Computed values

PBE+D3(BJ) run on Sn₄S₃Se₅ (P1, No. 1) finished: lattice constant a = 3.774 Å, lattice constant b = 6.533 Å, lattice constant c = 12.43 Å
HSE06@PBE run on PbBr₂ (P6₃mc, No. 186), isolated sheet, 1 layer finished: electron affinity = 4.0 eV
DFT (PBE) run on Heusler VMn2Al (Fm-3m) (remark: doubtful) finished: formation energy = -0.3 eV per atom
DFT (PBE) run on GeSi8C3 (P3m1), neutral Si vacancy (site 8 of 8), 36-atom cell, from the pure elements (remark: doubtful: it includes the strain energy of another functional's geometry) finished: formation energy = -0.6 eV
DFT (LDA) run on Hg6SeTe5 (Cm), (010) surface, 13.7 Å film finished: electron affinity = 4.9 eV
AM05 run on HgZnCd₂Se₄ (Pc, No. 7) (remark: doubtful: it includes the strain energy of another functional's geometry) finished: formation energy = -0.5 eV per atom
RPBE run on GaIn₂LuO₆ (R3, No. 146) finished: theoretical widest gap near the Fermi level = 1.994 eV, theoretical gap between filled and empty levels = 1.994 eV
PBE+D3(BJ) run on Pt₄Se₄TeS₃ (P3m1, No. 156) finished: formation energy = -0.4 eV per atom